DFT results

Within LAK on r²SCAN geometries, an O atom (bonded to 4 Zn; 2.99 Å from the defect) at an O vacancy holding one H (charge -1; as H on metal; the missing O was bonded to 4 Zn; nearest metals Zn at 1.9 Å, Zn at 2.0 Å, Zn at 2.1 Å, Zn at 2.2 Å and Zn at 3.4 Å) in a-GaZnO (Ga:Zn = 1:5) (remark: such values missed their lab check; a learned potential made the glass; it may ionize in a larger cell; metals trap two of the electrons, and in HSE06 such forms are almost never as stable as charge +1) is found to have a ¹⁷O C_Q of 1.93 MHz.
An O atom (bonded to 3 Ga; 2.86 Å from the defect) at an O vacancy holding one H (charge +1; as H on metal; the missing O was bonded to 2 Ga and 1 Zn; nearest metals Zn at 1.6 Å, Ga at 1.7 Å, Ga at 3.1 Å, Ga at 3.1 Å and Ga at 3.3 Å) in amorphous indium gallium zinc oxide with an atomic ratio of In:Ga:Zn = 1:4:1 was studied in r2SCAN (remark: such values missed their lab check; a learned potential made the glass), where its ¹⁷O C_Q equals 4.71 MHz and its EFG tensor asymmetry equals 0.43.
An O atom (bonded to 3 Ga; 3.69 Å from the defect) at interstitial H (charge +1; as a hydroxyl; nearest metals Ga at 2.4 Å, Ga at 2.5 Å, Ga at 2.5 Å, Ga at 2.6 Å and Ga at 3.0 Å) in Ga₂O₃ (amorphous) was studied in r2SCAN (remark: such values missed their lab check; a learned potential made the glass), where its ¹⁷O C_Q equals 5.88 MHz and its EFG tensor asymmetry equals 0.08.
Within HSE06 on r²SCAN geometries, an O atom (bonded to 3 In and 1 Zn; 2.70 Å from the defect) at an O vacancy (charge +2; the missing O was bonded to 2 In and 2 Zn; nearest metals In at 2.1 Å, Zn at 2.4 Å, In at 2.6 Å, Zn at 2.8 Å and Zn at 2.8 Å) in amorphous indium gallium zinc oxide with an atomic ratio of In:Ga:Zn = 5:1:3 (remark: such values missed their lab check; a learned potential made the glass; includes a lasting rearrangement of the glass) is found to have a ¹⁷O C_Q of 2.56 MHz.
An O atom (bonded to 1 Ga and 3 Zn at 1.97 to 2.05 Å) in amorphous indium gallium zinc oxide with an atomic ratio of In:Ga:Zn = 1:3:6 (defect-free, melt-quenched sample 7) was studied in r2SCAN (remark: such values missed their lab check; a learned potential made the glass), where its ¹⁷O C_Q equals -2.18 MHz and its EFG tensor asymmetry equals 0.57.
Within HSE06 on r²SCAN geometries, an O atom (bonded to 1 Ga and 2 Zn; 3.66 Å from the defect) at an O vacancy (charge 0; the missing O was bonded to 3 Ga; nearest metals Ga at 1.5 Å, Ga at 1.9 Å, Ga at 2.1 Å, Zn at 3.2 Å and Zn at 3.6 Å) in a-GaZnO (Ga:Zn = 1:1) (remark: such values missed their lab check; a learned potential made the glass; includes a lasting rearrangement of the glass) is found to have a ¹⁷O C_Q of 4.91 MHz.
An O atom (bonded to 1 In, 1 Ga and 2 Zn; 3.04 Å from the defect) at an O vacancy (charge 0; the missing O was bonded to 2 Ga and 1 Zn; nearest metals Ga at 1.5 Å, Ga at 1.5 Å, Zn at 2.0 Å, Ga at 2.9 Å and Zn at 3.5 Å) in amorphous indium gallium zinc oxide with an atomic ratio of In:Ga:Zn = 1:3:2 was studied in LAK on r²SCAN geometries (remark: such values missed their lab check; a learned potential made the glass), where its ¹⁷O C_Q equals -2.49 MHz.
Within r2SCAN, an O atom (bonded to 3 In; 3.08 Å from the defect) at two interstitial H from a split H2 (charge 0; as one H on metal and a hydroxyl; the metals nearest to either H are In at 1.7 Å, In at 2.7 Å, In at 2.8 Å, In at 2.9 Å and In at 3.2 Å) in In₂O₃ (amorphous) (remark: such values missed their lab check; a learned potential made the glass; includes a lasting rearrangement of the glass) is found to have a ¹⁷O C_Q of 5.79 MHz and an EFG tensor asymmetry of 0.45.
An O atom (bonded to 3 In and 1 Zn at 1.92 to 2.28 Å) in amorphous indium gallium zinc oxide with an atomic ratio of In:Ga:Zn = 3:1:1 (defect-free, melt-quenched sample 6) was studied in r2SCAN (remark: such values missed their lab check; a learned potential made the glass), where its ¹⁷O C_Q equals -1.08 MHz and its EFG tensor asymmetry equals 0.83.
Within LAK on r²SCAN geometries, an O atom (bonded to 3 In; to 3 In and 1 Ga without the defect; 2.46 Å from the defect) at an O vacancy (charge +2; the missing O was bonded to 4 In; nearest metals In at 2.5 Å, In at 2.6 Å, In at 2.7 Å, In at 2.8 Å and Ga at 2.9 Å) in amorphous In-Ga oxide (In:Ga = 3:1) (remark: such values missed their lab check; a learned potential made the glass) is found to have a ¹⁷O C_Q of 5.01 MHz.
An O atom (bonded to 1 In and 2 Ga at 1.87 to 2.15 Å) in amorphous In-Ga oxide (In:Ga = 1:2) (defect-free, quenched sample 5) was studied in HSE06 on r²SCAN geometries (remark: such values missed their lab check; a learned potential made the glass), where its ¹⁷O C_Q equals 5.66 MHz.
Within LAK on r²SCAN geometries, an O atom (bonded to 1 In and 2 Ga; 3.09 Å from the defect) at an O vacancy (charge 0; the missing O was bonded to 4 Ga; nearest metals Ga at 1.9 Å, Ga at 1.9 Å, Ga at 2.4 Å, Ga at 2.8 Å and Ga at 3.1 Å) in a-InGaO (In:Ga = 1:5) (remark: such values missed their lab check; a learned potential made the glass; includes a lasting rearrangement of the glass) is found to have a ¹⁷O C_Q of 4.80 MHz.
An O atom (bonded to 2 In and 1 Ga; 3.79 Å from the defect) at interstitial H (charge -1; as a hydroxyl; nearest metals Zn at 2.4 Å, Zn at 2.5 Å, Ga at 2.9 Å, Ga at 3.2 Å and In at 3.3 Å) in amorphous indium gallium zinc oxide with an atomic ratio of In:Ga:Zn = 3:1:2 was studied in r2SCAN (remark: such values missed their lab check; a learned potential made the glass; it may ionize in a larger cell; metals trap two of the electrons, and in HSE06 such forms are almost never as stable as charge +1; includes a lasting rearrangement of the glass), where its ¹⁷O C_Q equals 3.43 MHz and its EFG tensor asymmetry equals 0.38.
An O atom (bonded to 2 In and 1 Zn; 3.13 Å from the defect) at an O vacancy (charge 0; the missing O was bonded to 1 In, 1 Ga and 1 Zn; nearest metals Ga at 1.7 Å, Zn at 1.8 Å, Zn at 2.6 Å, In at 2.9 Å and Ga at 3.7 Å) in amorphous indium gallium zinc oxide with an atomic ratio of In:Ga:Zn = 2:1:2 was studied in LAK on r²SCAN geometries (remark: such values missed their lab check; a learned potential made the glass), where its ¹⁷O C_Q equals 4.75 MHz.
An O atom (bonded to 3 Ga at 1.84 to 1.93 Å) in a-GaZnO (Ga:Zn = 2:1) (defect-free, melt-quenched sample 6) was studied in HSE06 on r²SCAN geometries (remark: such values missed their lab check; a learned potential made the glass), where its ¹⁷O C_Q equals 5.77 MHz.
An O atom (bonded to 2 In, 1 Ga and 1 Zn; 2.90 Å from the defect) at an O vacancy holding one H (charge +1; as H on metal; the missing O was bonded to 2 In and 2 Ga; nearest metals In at 2.1 Å, Ga at 2.2 Å, Ga at 2.4 Å, In at 2.5 Å and Zn at 2.9 Å) in amorphous In-Ga-Zn oxide (In:Ga:Zn = 2:3:1) was studied in HSE06 on r²SCAN geometries (remark: such values missed their lab check; a learned potential made the glass), where its ¹⁷O C_Q equals 5.99 MHz.
An O atom (bonded to 3 In and 1 Ga at 1.85 to 2.28 Å) in amorphous In-Ga oxide (In:Ga = 2:1) (defect-free, quenched sample 6) was studied in HSE06 on r²SCAN geometries (remark: such values missed their lab check; a learned potential made the glass), where its ¹⁷O C_Q equals -3.24 MHz.
An O atom (bonded to 4 In and 1 Zn; 3.24 Å from the defect) at an O vacancy holding one H (charge -1; as H on metal; the missing O was bonded to 4 In; nearest metals In at 1.9 Å, In at 1.9 Å, In at 2.2 Å, In at 2.7 Å and In at 3.9 Å) in amorphous indium gallium zinc oxide with an atomic ratio of In:Ga:Zn = 4:1:1 was studied in r2SCAN (remark: such values missed their lab check; a learned potential made the glass; it may ionize in a larger cell; metals trap two of the electrons, and in HSE06 such forms are almost never as stable as charge +1), where its ¹⁷O C_Q equals 1.26 MHz and its EFG tensor asymmetry equals 0.78.
Within HSE06 on r²SCAN geometries, an O atom (bonded to 2 In and 2 Zn; 2.94 Å from the defect) at an O vacancy (charge 0; the missing O was bonded to 2 In and 2 Zn; nearest metals In at 1.5 Å, Zn at 2.0 Å, In at 2.5 Å, Zn at 2.5 Å and Zn at 3.3 Å) in a-InZnO (In:Zn = 1:5) (remark: such values missed their lab check; a learned potential made the glass; includes a lasting rearrangement of the glass; the sign means little, as η is near 1) is found to have a ¹⁷O C_Q of -1.90 MHz.
An O atom (bonded to 3 Ga at 1.84 to 1.97 Å) in a-GaZnO (Ga:Zn = 5:1) (defect-free, melt-quenched sample 3) was studied in r2SCAN (remark: such values missed their lab check; a learned potential made the glass), where its ¹⁷O C_Q equals 5.68 MHz and its EFG tensor asymmetry equals 0.30.
Within HSE06 on r²SCAN geometries, an O atom (bonded to 3 In and 1 Zn; 3.42 Å from the defect) at interstitial H (charge +1; as a hydroxyl; nearest metals Zn at 2.4 Å, In at 2.6 Å, In at 2.7 Å, In at 2.8 Å and Zn at 2.8 Å) in amorphous In-Zn oxide (In:Zn = 5:1) (remark: such values missed their lab check; a learned potential made the glass) is found to have a ¹⁷O C_Q of -0.84 MHz.
An O atom (bonded to 2 In and 1 Zn; 3.30 Å from the defect) at interstitial H (charge +1; as a hydroxyl; nearest metals In at 2.7 Å, In at 2.8 Å, Zn at 2.8 Å, In at 2.9 Å and In at 3.1 Å) in amorphous In-Zn oxide (In:Zn = 2:1) was studied in LAK on r²SCAN geometries (remark: such values missed their lab check; a learned potential made the glass), where its ¹⁷O C_Q equals 4.16 MHz.
Within r2SCAN, an O atom (neighbours Zn at 2.08 Å (which has 4 O), In at 2.15 Å (6 O), In at 2.18 Å (6 O), In at 2.23 Å (6 O); 2.7 Å from the defect) at an O vacancy (charge +2; the missing O was bonded to 1 Ga and 3 Zn; nearest metals Zn at 2.4 Å, Zn at 2.5 Å, Zn at 2.6 Å, Ga at 2.7 Å and In at 3.1 Å) in amorphous indium gallium zinc oxide with an atomic ratio of In:Ga:Zn = 3:2:1 (remark: such values missed their lab check; a learned potential made the glass) is found to have a ¹⁷O C_Q of -2.18 MHz and an EFG tensor asymmetry of 0.15.
Within LAK on r²SCAN geometries, an O atom (bonded to 1 In, 1 Ga and 1 Zn; 3.28 Å from the defect) at interstitial H (charge -1; as H on metal; nearest metals Ga at 1.6 Å, Zn at 2.1 Å, In at 2.8 Å, Zn at 3.0 Å and Zn at 3.2 Å) in amorphous indium gallium zinc oxide with an atomic ratio of In:Ga:Zn = 1:2:1 (remark: such values missed their lab check; a learned potential made the glass; usually not the lowest form at this charge) is found to have a ¹⁷O C_Q of 4.96 MHz.